[HSE06] NaInSb in P1, No. 1, Te dopant on a Sb site (Te_Sb) (8-fold site), site fraction 1/12: computed widest gap near the Fermi level = 0.207 eV, computed gap between filled and empty levels = 0.000 eV
[rVV10] Nb₂WSe₂Te₄ in P3m1, No. 156, neutral Nb vacancy (V_Nb) (site 1 of 2), 36-atom supercell, referenced to the pure elements: defect formation energy = 1.80 eV
[HSE06] Ti₂FeIr₂PdZnGa in I2₁2₁2₁, No. 24 (remark: doubtful: it includes the strain energy of another functional's geometry): energy of formation = -0.70 eV/atom
[PBEsol] RhNiCuGa, (110) slab, around 8 angstroms thick, outermost copper swapped out for silver: mean distance to the nearest neighbour = 2.479 Å, height between the outermost atoms = 7.215 Å, distance from a replaced site to the nearest atom of the rest of the film = 2.604 Å
[r2SCAN+rVV10] ZrMnRh₂ in Fm3̄m, No. 225, neutral Rh-on-Zr antisite (Rh_Zr), 32-atom supercell, referenced to the pure elements: defect formation energy = 2.57 eV
[r2SCAN] BaGeAs2 in I-42d, (110) surface, 13.2 Å film: electron affinity = 3.08 eV
[DSH] BaO8Cl2 in Fddd, P substituting for O (2-fold site), 1 in 32: computed gap between filled and empty levels = 4.396 eV, net spin moment of the cell = 1 μB, largest spin moment on one atom = 0.394 μB
[r2SCAN] Zr4SeS in C2/m: volume = 21.2 Å³/atom
[PBEsol] MoPt₃ in I4/mmm, No. 139, (100)-oriented surface, thickness t = 5.8 Å: work function = 5.24 eV
[HSE06] Ba₈CaSe₃Te₆ in P31m, No. 157: energy of formation = -2.08 eV/atom
[SevenNet-0 (machine-learned potential)] Mg5Pt6Al in Immm: volume = 15.7 Å³/atom
[optB88-vdW] WSeS in P6̄m2, No. 187, Sb dopant on a S site (Sb_S), site fraction 1/8 (remark: doubtful: it includes the strain energy of another functional's geometry): substitution energy = 2.85 eV
[HSE12s] Fe₂P₂O₇ in C2/m, No. 12: computed band gap = 4.39 eV
[optB88-vdW] Hf₃S₂SeTe₃ in Cm, No. 8, neutral Te-on-S antisite (Te_S) (site 2 of 2), 27-atom supercell, referenced to the pure elements (remark: doubtful: it includes the strain energy of another functional's geometry): defect formation energy = 1.50 eV
[PBEsol] Sc₅Rh₆Ga in Immm, No. 71: volume = 15.6 Å³/atom
[HSE06] CuFeSb, (112̄0) slab, around 8 angstroms thick, outermost copper swapped out for palladium: net moment = 1.01 μB/atom
[TM] ScAgTiSeS₃ in C2/m, No. 12 (remark: doubtful: it includes the strain energy of another functional's geometry): energy of mixing from ScAgTiS4 and ScAgTiSe4 in the Imma structure = 5.259 meV/atom
[r2SCAN+SOC] BaZn₂InSn in P4/nmm, No. 129, (100)-oriented surface, thickness t = 4.6 Å: work function = 3.48 eV
[r2SCAN] Fe₄PdPt₄ in I4/mmm, No. 139: density = 14.46 g/cm³, mean distance from Pd to its 12 nearest neighbours = 2.740 Å, mean distance from Pt to its 12 nearest neighbours = 2.720 Å
[r2SCAN] InSbTe2, Se substituting for Te (5-fold site) in a sheet, 1 in 16 (remark: doubtful: it includes the strain energy of another functional's geometry): substitution energy = -0.29 eV
[LDA] Ce₂Ni₂Sn in Immm, No. 71: density of states within about 0.2 eV of the Fermi level = 2.323 states/eV per atom, spin polarisation near the Fermi level = 11.68 %, largest spin moment on one atom = 0.114 μB
[PBEsol] TeSeO4 in C2221: density = 5.351 g/cm³, mean distance to the nearest neighbour = 1.808 Å, lattice constant a = 6.640 Å, lattice constant b = 6.956 Å, lattice constant c = 7.271 Å, mean distance from Te to its 4 nearest neighbours = 2.031 Å; vs observed: TeSeO4 (Cc): density 4.927 g/cm³ (X-ray diffraction)
[r2SCAN+rVV10] Sc₃GaAl₄N₈ in Cm, No. 8: computed widest gap near the Fermi level = 3.535 eV, computed gap between filled and empty levels = 3.535 eV
[PET-MAD-S 1.6 (machine-learned potential)] CuAlSe₂ in P4₂/m, No. 84, (101)-oriented surface, thickness t = 12.5 Å: surface energy = 0.37 J/m2
[HSE06+D3(BJ)] Hf₂STe₃ in C2/m, No. 12, neutral Hf vacancy (V_Hf) (8-fold site), 36-atom supercell, referenced to the pure elements (remark: doubtful: it includes the strain energy of another functional's geometry): defect formation energy = 6.04 eV
[HSE03+SOC] delta-Pd₂Al₃ in P3̄m1, No. 164: computed band gap = 0.00 eV
[r2SCAN] WCuAl in P3₁12, No. 151, (0001)-oriented surface, thickness t = 4.2 Å: work function = 4.61 eV
[r2SCAN+rVV10] Sr₂TiPd₃As₄ in P4̄m2, No. 115, neutral Ti-on-Pd antisite (Ti_Pd) (5-fold site), 40-atom supercell, referenced to the pure elements: defect formation energy = 0.75 eV
[WC] GaN: computed widest gap near the Fermi level = 1.990 eV, computed gap between filled and empty levels = 1.990 eV; vs observed: band gap 3.4 eV (hexagonal)
[r2SCAN] Zn₂CdHgAs₈ in C222, No. 21: density = 6.132 g/cm³, mean distance to the nearest neighbour = 2.504 Å, lattice constant a = 10.84 Å, lattice constant b = 11.42 Å, lattice constant c = 4.563 Å, mean distance from Cd to its 4 nearest neighbours = 2.741 Å
[PBEsol] WTiO₄ in P2₁, No. 4, neutral Ti vacancy (V_Ti), cell size N_atoms = 24: density of states within about 0.4 eV of the Fermi level = 0.417 states/eV per atom
[PBEsol] Y₂ScIrGa₃Ge₂ in Amm2, No. 38: volume = 18.4 Å³/atom